First-principles data

compound & space group & case & functional & remark & net moment [μB/atom] \\
\hline
MnP-type iron arsenide & - & (001)-oriented surface, 5.9 Å film & HSEsol & not the ground state & 1.37 \\
Hf4Mn3Ir & Pmmm & - & vdW-DF-cx & - & 0.14 \\
TiMn$_2$Ga$_3$ & Cmmm & (100)-oriented surface, 5.7 Å film & DFT-r2SCAN & doubtful & 1.02 \\
Pt$_5$Ni & Cmmm & (010)-oriented surface, 17.4 Å film & rMS-RPBEl & - & 0.28 \\
Li$_3$TbBi$_2$ & P-3m1 & (10-10)-oriented surface, 8.0 Å film & DFT-r2SCAN & - & 1.00 \\
Co2Ag3Al3 & Cm & (010) surface, 7.2 Å film & HSE03 & - & 0.44 \\
PdNi$_4$ & I4/mmm & (110)-oriented surface, 9.0 Å film & DFT-r2SCAN & - & 0.68 \\
Mg$_2$MnPd$_3$ & P-3m1 & (10-10)-oriented surface, 11.4 Å film & DFT-r2SCAN & not the ground state & 0.78 \\
Ir2Ni5Ga & Fmmm & (110) surface, 6.3 Å film & DFT-r2SCAN & - & 0.58 \\
Co$_4$PdNi & P-6m2 & (11-20)-oriented surface, 6.3 Å film & BEEF-vdW & - & 1.36 \\
rutile vanadium dioxide & P4$_2$/mnm & - & HSEsol & - & 0.33 \\
CoNi$_3$Cu$_2$ & P4mm & (110)-oriented surface, 5.2 Å film & DFT (LDA) & - & 0.62 \\
Ba2CaRuSe6 & C2/m & - & SOGGA & - & 0.02 \\
Np$_2$Pd$_2$In & P4/mbm & (100)-oriented surface, 3.8 Å film & DFT-r2SCAN & not the ground state & 1.77 \\
BaAgVTe$_3$ & P2$_1$/m & (010)-oriented surface, 8.5 Å film & DFT-HSE06 & - & 0.33 \\
beta-cobalt & - & (110)-oriented surface, 8.6 Å film & DFT-PBEsol & - & 1.67 \\
LiTiTe$_2$ & P-3m1 & - & DFT-PBEsol & - & 0.12 \\
CeRuAsO & P4/nmm & (100)-oriented surface, 8.1 Å film & DFT-PBEsol & - & 0.12 \\
Rh$_4$CoNi$_5$ & C2/m & (100)-oriented surface, 19.1 Å film & r²SCAN+rVV10 & - & 1.05 \\
HoCuPb & P6$_3$mc & - & TM & - & 1.23 \\
HfTiZr$_4$Ga$_4$ & P4/m & - & WC & - & 0.17 \\
Ni5Ge & Cmmm & (010) surface, 20.7 Å film & HISS & doubtful: the cells may be in different spin or electronic states, so their differences needn't come from the stated change & 0.53 \\
MnNiSe$_3$ & R-3 & - & DFT-PBEsol & - & 0.52 \\
MnGaGe & I4/mmm & (001) surface, 11.5 Å film & HSE12s & - & 1.36 \\
UCoP$_2$ & P4/nmm & (100)-oriented surface, 5.5 Å film & DFT-PBEsol & - & 0.48 \\
Co$_4$Pd & R-3m & - & DFT-HSE06 & doubtful: the cells may be in different spin or electronic states, so their differences needn't come from the stated change & 1.65 \\
NiAgCu$_2$ & R3m & - & DFT (LDA) & doubtful & 0.00 \\
Fe$_2$CuAl$_3$ & P4/mmm & (110)-oriented surface, 4.1 Å film & DFT-PBEsol & - & 0.68 \\
ZnReF$_6$ & R-3 & - & GAM & - & 0.38 \\
VSnSSe$_3$ & Pm & sheet, 1 layer & rev-vdW-DF2 & - & 0.15 \\
MnFeAs & P-62m & - & r²SCAN+rVV10 & - & 1.60 \\
CoPt2Ni3 & Cm & (010) surface, 7.9 Å film & DFT-PBEsol & - & 0.82 \\